Computed values

| Compound | Space group | Case | Theory | Remark | Result |
|---|---|---|---|---|---|
| tetragonal TaCo5Ga4 | P4/mmm | - | r²SCAN + SOC | - | magnetocrystalline anisotropy coefficient 0.25 MJ/m³; magneto-crystalline anisotropy energy E_MCA 0.039 meV per magnetic atom |
| monoclinic Y3BiO3 | C2/m | nitrogen substitutional on oxygen (NO), 4i site at (0.34, 0, 0.99), under the growth conditions most favorable for the defect | r²SCAN with HSE06 band edges | further charges may be stable; Its formation energy is below zero at every Fermi level, so either the crystal takes up this defect in bulk, or a competing phase that would limit it isn't listed | E_f(q = -1, EF = E_VBM) -0.15 eV |
| Na3NiOs2O9 | P-3m1 | - | r²SCAN+U | - | electric field gradient asymmetry η at the nickel nucleus 0.01; EFG tensor eigenvalue Vzz for Os -1.98 ×10²¹ V/m²; electric field gradient asymmetry η at the osmium nucleus 0.02 |
| La5Ir2Sn2 | Cmce | 193Ir Mössbauer spectrum | r²SCAN | - | iridium quadrupole splitting Δ -5.61 mm/s; EFG tensor eigenvalue Vzz for Ir -35.2 ×10²¹ V/m²; electric field gradient asymmetry η at the iridium nucleus 0.44 |
| SrNiAuP | P4/nmm | - | r²SCAN | - | EFG tensor eigenvalue Vzz for Au 38.3 ×10²¹ V/m²; electric field gradient asymmetry η at the gold nucleus 0.00; modulus of the gold nuclear quadrupole coupling e²Qq/h 506 MHz; highest ν_NQR(Au) 253 MHz |
| tetragonal Mg2Ir4In2B | I4/mmm | 193Ir Mössbauer parameters | r²SCAN | - | iridium quadrupole splitting Δ 3.98 mm/s; EFG tensor eigenvalue Vzz for Ir 24.3 ×10²¹ V/m²; electric field gradient asymmetry η at the iridium nucleus 0.62 |
| Ni2IrPdSi2 | P4mm | - | r²SCAN | - | lowest plasmon excitation energy 19.25 eV; spectral width of the hyperbolic regime 0.00 eV |
| La2Pd3AuAl4 | P-4m2 | 197Au Mössbauer spectrum | r²SCAN | - | gold quadrupole splitting Δ 0.15 mm/s |